Computed values

ωB97M(2) with measured sublimation enthalpies and rev-vdW-DF2's formation energy of the solid gives the reaction Ti(CH3)2Cp2(g) + Si2H6(g) → TiSi2(s) + 2 CpH(g) + 1/2 C2H4(g) + 2 H2(g) + CH4(g) (remark: the same calculation in ωB97M-V missed its lab check) an enthalpy change of the reaction at 298 K of -0.55 eV.
ωB97M-V with measured sublimation enthalpies predicts that the net reaction IrH(PF$_3$)$_4$ (gas) + 4 N$_2$O (gas) ⟶ Ir (solid) + 4 POF$_3$ (gas) + 1/2 H$_2$ (gas) + 4 N$_2$ (gas) (remark: this method missed its lab check) has an enthalpy change of the reaction at 298 K of -12.89 eV.
ωB97M(2) with measured sublimation enthalpies gives the reaction W(CO)6(g) + 2 (CH3)3CNH2(g) → W(s) + 11/4 CH3C(CH2)CH3(g) + 3 CO2(g) + N2(g) (remark: the same calculation in ωB97M-V missed its lab check) an enthalpy change of the reaction at 298 K of 0.17 eV.
CCSD(T) with measured sublimation enthalpies predicts that the reaction 1/2 [Cu(Me-amd)]2(g) + HCOOH(g) → Cu(s) + HMe-amd(g) + CO2(g) + 1/2 H2(g) (HMe-amd: N,N'-dimethylacetamidine, Me-amd: N,N'-dimethylacetamidinate) has an enthalpy change of the reaction at 298 K of -0.31 eV.